DFT results

LaScTaNbO8 (space group I-4); DFT (PBE); formation enthalpy -3.11 eV atom⁻¹
GeBi2Te4 (space group R-3m); r2SCAN meta-GGA (remark: doubtful: it includes the strain energy of another functional's geometry); formation enthalpy -0.18 eV atom⁻¹ [observed: formation enthalpy -114 kJ/mol]
ordered Si0.25Ge0.75O2 (space group P2); DFT (PBEsol); formation enthalpy -2.00 eV atom⁻¹
ordered Ta0.5Nb0.5B (space group Amm2); AM05 (remark: doubtful: it includes the strain energy of another functional's geometry); formation enthalpy -0.89 eV atom⁻¹
ordered In0.5Ga0.5Se (space group R3m), 2D sheet, 1 layer; PET-MAD-S 1.6+D3(BJ) (machine-learned potential); formation enthalpy -0.59 eV atom⁻¹
HfGeTe4 (space group Cmc21); DFT (PBE) (remark: doubtful: it includes the strain energy of another functional's geometry); formation enthalpy -0.41 eV atom⁻¹
TaNbCN (space group R3m); optB88-vdW (remark: doubtful: it includes the strain energy of another functional's geometry); formation enthalpy -0.98 eV atom⁻¹
ordered Hf0.5Ti0.5S2 (space group Cmmm); DFT (PBEsol); formation enthalpy -1.35 eV atom⁻¹
SrAlGe (space group P-6m2); PET-MAD-S 1.6 (machine-learned potential); formation enthalpy -0.56 eV atom⁻¹
Cu3TaSe2S2 (space group Cmm2); PET-OMat-S (machine-learned potential); formation enthalpy -0.58 eV atom⁻¹
AlInGaAs3 (space group P1); DFT (PBEsol); formation enthalpy -0.31 eV atom⁻¹
ScSbGe2Se5 (space group P3m1); DFT-LDA; formation enthalpy -0.64 eV atom⁻¹
α-cristobalite SiO2 (space group P41212); DFT-LDA (remark: doubtful: it includes the strain energy of another functional's geometry); formation enthalpy -3.13 eV atom⁻¹ [observed: formation enthalpy -909.5 kJ/mol (α-cristobalite, 298 K)]
InGa3PBiSb2 (space group Cm); DFT (PBE); formation enthalpy -0.10 eV atom⁻¹
In5GaSe6 (space group Cm), 2D sheet, 1 layer; SevenNet-l3i5+D3(BJ) (machine-learned potential); formation enthalpy -0.43 eV atom⁻¹
ThGe2 (space group Cmmm); r2SCAN meta-GGA; formation enthalpy -0.68 eV atom⁻¹